Computed values

non-polar orthorhombic (Pbcn) HfO2 with Gd on 6.25% of the cation sites and compensating vacancies on 1.56% of the O sites, clamped to the polar phase's (001) plane at -3% biaxial strain, in its own lowest orientation, one quasi-random Hf30Gd2O63 cell by DFT-PBEsol (remark: not checked against measurements) -> film energy relative to the polar orthorhombic phase (Pca2_1) film 22.8 meV per formula unit
ZrO₂ + 12.5 at.% Ce (cation basis), orthorhombic Pbca, antipolar, Zr₂₈Ce₄O₆₄ SQS supercell, one configuration, matched to the polar phase's (111) plane at 0% biaxial strain, own lowest-energy orientation by DFT (LDA) (remark: not checked against measurements) -> film energy relative to the polar orthorhombic phase (Pca2_1) film -2.6 meV per formula unit
tetragonal (P42/nmc) Hf0.5Zr0.5O2 with N on 3.12% of the anion sites and compensating vacancies on 1.56% of the O sites, clamped to the polar phase's (001) plane at -2% biaxial strain, in its own lowest orientation, one quasi-random Hf16Zr16O61N2 cell by DFT-r2SCAN (remark: the same calculation in r2SCAN+rVV10 missed its lab check; the tetragonal cell has distorted in this method) -> film energy relative to the polar orthorhombic phase (Pca2_1) film 24.7 meV per formula unit
tetragonal (P42/nmc) Hf0.5Zr0.5O2 with Sc on 12.5% of the cation sites and compensating vacancies on 3.12% of the O sites, clamped to the polar phase's (111) plane at 0% biaxial strain, in its own lowest orientation, one quasi-random Hf14Zr14Sc4O62 cell by DFT (LDA) (remark: the same calculation in r2SCAN+rVV10 missed its lab check) -> film energy relative to the polar orthorhombic phase (Pca2_1) film -8.2 meV per formula unit
O-deficient antipolar orthorhombic (Pbca) Hf₀.₅Zr₀.₅O₂ with 1.56% of the O sites vacant, uncompensated, Hf₁₆Zr₁₆O₆₃ SQS supercell, one configuration, matched to the polar phase's (001) plane at +2% biaxial strain, own lowest-energy orientation by DFT (LDA) (remark: not checked against measurements) -> film energy relative to the polar orthorhombic phase (Pca2_1) film -23.8 meV per formula unit
monoclinic P21/c Hf₀.₅Zr₀.₅O₂ with 3.12% cation-site Be doping and 1.56% of O sites vacant for charge compensation, Zr₁₆Hf₁₅BeO₆₃ SQS supercell, one configuration, matched to the polar phase's (001) plane at +2% biaxial strain, own lowest-energy orientation by DFT-r2SCAN (remark: not checked against measurements) -> film energy relative to the polar orthorhombic phase (Pca2_1) film -86.0 meV per formula unit
antipolar orthorhombic (Pbca) ZrO2 with uncompensated vacancies on 1.56% of the O sites, clamped to the polar phase's (001) plane at 0% biaxial strain, in its own lowest orientation, Zr32O63 cell by DFT (LDA) (remark: not checked against measurements) -> film energy relative to the polar orthorhombic phase (Pca2_1) film -14.7 meV per formula unit
antipolar Pbca phase of HfO₂ with Al substituted on 12.5% of the cation sites and 3.12% of the O sites vacant for charge compensation, Hf₂₈Al₄O₆₂ SQS supercell, one configuration, matched to the polar phase's (001) plane at +2% biaxial strain, own lowest-energy orientation by DFT-PBEsol (remark: not checked against measurements; a more distorted form of the stress-free polar phase is lower) -> film energy relative to the polar orthorhombic phase (Pca2_1) film 18.9 meV per formula unit
Hf₀.₅Zr₀.₅O₂ (monoclinic, P21/c), Hf₁₆Zr₁₆O₆₄ SQS supercell, one configuration, matched to the polar phase's (011) plane at -3% biaxial strain, own lowest-energy orientation by DFT-r2SCAN (remark: not checked against measurements) -> film energy relative to the polar orthorhombic phase (Pca2_1) film -106.0 meV per formula unit
monoclinic (P21/c) Hf0.5Zr0.5O2 with uncompensated vacancies on 3.12% of the O sites, clamped to the polar phase's (001) plane at -2% biaxial strain, in its own lowest orientation, one quasi-random Hf16Zr16O62 cell by DFT (LDA) (remark: not checked against measurements) -> film energy relative to the polar orthorhombic phase (Pca2_1) film -24.3 meV per formula unit
antipolar orthorhombic (Pbca) ZrO2 with Sn on 6.25% of the cation sites, clamped to the polar phase's (001) plane at -2% biaxial strain, in its own lowest orientation, one quasi-random Zr30Sn2O64 cell by DFT-PBEsol (remark: not checked against measurements) -> film energy relative to the polar orthorhombic phase (Pca2_1) film -35.3 meV per formula unit
tetragonal (P42/nmc) phase of HfO₂ doped with Y on 12.5% of cation sites, with 3.12% of the O sites vacant for charge compensation, Hf₂₈Y₄O₆₂ SQS supercell, one configuration, matched to the polar phase's (111) plane at +2% biaxial strain, own lowest-energy orientation by DFT-PBEsol (remark: the same calculation in r2SCAN+rVV10 missed its lab check; the tetragonal cell is distorted, and is tetragonal only on average) -> film energy relative to the polar orthorhombic phase (Pca2_1) film -10.5 meV per formula unit
HfO₂ + 12.5 at.% Ti (cation basis), orthorhombic Pbca, antipolar, Hf₂₈Ti₄O₆₄ SQS supercell, one configuration, matched to the polar phase's (111) plane at -2% biaxial strain, own lowest-energy orientation by DFT-PBEsol (remark: not checked against measurements) -> film energy relative to the polar orthorhombic phase (Pca2_1) film -19.9 meV per formula unit
polar orthorhombic (Pca21) HfO2 with Be on 3.12% of the cation sites and compensating vacancies on 1.56% of the O sites, clamped to the polar phase's (001) plane at +2% biaxial strain, in its own lowest orientation, one quasi-random Hf31BeO63 cell by r2SCAN+rVV10 (remark: not checked against measurements) -> film energy relative to the polar orthorhombic phase (Pca2_1) film -5.3 meV per formula unit
tetragonal (P42/nmc) ZrO2 with Er on 6.25% of the cation sites and compensating vacancies on 1.56% of the O sites, clamped to the polar phase's (111) plane at -2% biaxial strain, in its own lowest orientation, one quasi-random Zr30Er2O63 cell by DFT-r2SCAN (remark: the same calculation in r2SCAN+rVV10 missed its lab check) -> film energy relative to the polar orthorhombic phase (Pca2_1) film -12.3 meV per formula unit
tetragonal P42/nmc ZrO₂ with Al and Ta substituting 6.25% and 6.25% of the cations, respectively, Zr₂₈Al₂Ta₂O₆₄ SQS supercell, one configuration, matched to the polar phase's (001) plane at -2% biaxial strain, own lowest-energy orientation by HSE06 on r2SCAN+rVV10 geometries (remark: the same calculation in r2SCAN+rVV10 missed its lab check) -> film energy relative to the polar orthorhombic phase (Pca2_1) film 4.7 meV per formula unit
ZrO₂:Be (Pca2₁, 3.12% cation-site substitution, 1.56% of O sites vacant for charge balance), Zr₃₁BeO₆₃ SQS supercell, one configuration, matched to the polar phase's (001) plane at 0% biaxial strain, own lowest-energy orientation by r2SCAN+rVV10 (remark: not checked against measurements) -> film energy relative to the polar orthorhombic phase (Pca2_1) film 0.0 meV per formula unit
ZrO₂:Nd (Pca2₁, 6.25% cation-site substitution, 1.56% of O sites vacant for charge balance), Zr₃₀Nd₂O₆₃ SQS supercell, one configuration, matched to the polar phase's (111) plane at 0% biaxial strain, own lowest-energy orientation by DFT-PBEsol (remark: not checked against measurements) -> film energy relative to the polar orthorhombic phase (Pca2_1) film 0.0 meV per formula unit
monoclinic (P21/c) HfO2 with Y on 6.25% of the cation sites and Nb on 6.25% of the cation sites, clamped to the polar phase's (001) plane at 0% biaxial strain, in its own lowest orientation, one quasi-random Hf28Y2Nb2O64 cell by DFT-r2SCAN (remark: not checked against measurements) -> film energy relative to the polar orthorhombic phase (Pca2_1) film -44.9 meV per formula unit
polar orthorhombic (Pca21) HfO2 with In on 6.25% of the cation sites and compensating vacancies on 1.56% of the O sites, clamped to the polar phase's (001) plane at 0% biaxial strain, in its own lowest orientation, one quasi-random Hf30In2O63 cell by DFT (LDA) (remark: not checked against measurements) -> film energy relative to the polar orthorhombic phase (Pca2_1) film 0.0 meV per formula unit
antipolar Pbca phase of Hf₀.₅Zr₀.₅O₂ with Zn substituted on 3.12% of the cation sites and 1.56% of the O sites vacant for charge compensation, Zr₁₆Hf₁₅ZnO₆₃ SQS supercell, one configuration, matched to the polar phase's (001) plane at +2% biaxial strain, own lowest-energy orientation by DFT (LDA) (remark: not checked against measurements) -> film energy relative to the polar orthorhombic phase (Pca2_1) film -22.4 meV per formula unit
antipolar Pbca phase of ZrO₂ with Y substituted on 12.5% of the cation sites and 3.12% of the O sites vacant for charge compensation, Zr₂₈Y₄O₆₂ SQS supercell, one configuration, matched to the polar phase's (001) plane at 0% biaxial strain, own lowest-energy orientation by DFT-PBEsol (remark: not checked against measurements; a more distorted form of the stress-free polar phase is lower) -> film energy relative to the polar orthorhombic phase (Pca2_1) film -14.3 meV per formula unit
monoclinic P21/c HfO₂ with 6.25% cation-site Sc doping and 1.56% of O sites vacant for charge compensation, Hf₃₀Sc₂O₆₃ SQS supercell, one configuration, matched to the polar phase's (111) plane at 0% biaxial strain, own lowest-energy orientation by DFT (LDA) (remark: not checked against measurements; the monoclinic phase is strongly distorted) -> film energy relative to the polar orthorhombic phase (Pca2_1) film 53.7 meV per formula unit
antipolar Pbca phase of HfO₂ with Gd substituted on 12.5% of the cation sites and 3.12% of the O sites vacant for charge compensation, Hf₂₈Gd₄O₆₂ SQS supercell, one configuration, matched to the polar phase's (111) plane at 0% biaxial strain, own lowest-energy orientation by r2SCAN+rVV10 (remark: not checked against measurements) -> film energy relative to the polar orthorhombic phase (Pca2_1) film -5.1 meV per formula unit
antipolar Pbca phase of HfO₂ with Er substituted on 6.25% of the cation sites and 1.56% of the O sites vacant for charge compensation, Hf₃₀Er₂O₆₃ SQS supercell, one configuration, matched to the polar phase's (001) plane at +2% biaxial strain, own lowest-energy orientation by HSE06 on r2SCAN+rVV10 geometries (remark: not checked against measurements) -> film energy relative to the polar orthorhombic phase (Pca2_1) film -13.2 meV per formula unit
tetragonal (P42/nmc) ZrO2 with uncompensated vacancies on 3.12% of the O sites, clamped to the polar phase's (111) plane at +2% biaxial strain, in its own lowest orientation, Zr32O62 cell by r2SCAN+rVV10 (remark: this method missed its lab check) -> film energy relative to the polar orthorhombic phase (Pca2_1) film 13.5 meV per formula unit